DFT results

compound, symmetry, case, method, result, observed
Zn4HgSeTe4, Cm, -0.75% biaxial strain in the (001) plane, r2SCAN, lowest optical-branch frequency at the BZ center (negative for an imaginary mode) 24.95 cm⁻¹, -
ZrGeS3Te, P3m1, -, r2SCAN+rVV10, lowest optical-branch frequency at the BZ center (negative for an imaginary mode) 25.12 cm⁻¹, -
Pt2Si, I4/mmm, +2.4% biaxial strain in the (100) plane, PBEsol, lowest optical-branch frequency at the BZ center (negative for an imaginary mode) 122.3 cm⁻¹, -
GaS, Pnnm, +2% uniaxial strain along [100], r2SCAN, lowest optical-branch frequency at the BZ center (negative for an imaginary mode) 67.81 cm⁻¹; ⟨ε∞⟩ 6.307; static refractive index n(0) averaged over directions 2.511, "unstrained GaS (P63/mmc): refractive index 2.715 (at 633 nm); unstrained GaS (hexagonal, P63/mmc): electronic permittivity 5.3 (along c)"
AgIrTi2, P4/mmm, -, r2SCAN, lowest optical-branch frequency at the BZ center (negative for an imaginary mode) -81.47 cm⁻¹, -
GaNiTa, F-43m, -1% biaxial strain in the (001) plane, HSE06, lowest optical-branch frequency at the BZ center (negative for an imaginary mode) 201.1 cm⁻¹, -
InPd2La, R-3m, -, HSE06, lowest optical-branch frequency at the BZ center (negative for an imaginary mode) 75.75 cm⁻¹, -
YCs2BiSeS3, Pm, -, r2SCAN, lowest optical-branch frequency at the BZ center (negative for an imaginary mode) 29.42 cm⁻¹; ⟨ε∞⟩ 5.734; static refractive index n(0) averaged over directions 2.395, -
hcp Ir, -, -, PBEsol+SOC, lowest optical-branch frequency at the BZ center (negative for an imaginary mode) 123.9 cm⁻¹, -
Zr2Hf, P6/mmm, -, vdW-DF3-opt2, lowest optical-branch frequency at the BZ center (negative for an imaginary mode) 87.69 cm⁻¹, -
GaPtZr, P63/mmc, -, HSE06, lowest optical-branch frequency at the BZ center (negative for an imaginary mode) 45.87 cm⁻¹, -
Al2B, P-3m1, -, HISS, lowest optical-branch frequency at the BZ center (negative for an imaginary mode) 103.8 cm⁻¹, -
GaAl6P4As3, R3m, -, PBEsol, lowest optical-branch frequency at the BZ center (negative for an imaginary mode) 42.71 cm⁻¹, -
IrCu3, P-6m2, -, MACE-MPA-0 (machine-learned potential), lowest optical-branch frequency at the BZ center (negative for an imaginary mode) 67.26 cm⁻¹, -
LiO, P42/mnm, at 3 GPa, LDA, lowest optical-branch frequency at the BZ center (negative for an imaginary mode) 49.50 cm⁻¹; ⟨ε∞⟩ 2.668; static refractive index n(0) averaged over directions 1.633; signed birefringence (nε − nω) -0.159, -
AuAgCs2Te2, P-6m2, +1% uniaxial strain along [0001], PBEsol, lowest optical-branch frequency at the BZ center (negative for an imaginary mode) 30.13 cm⁻¹, -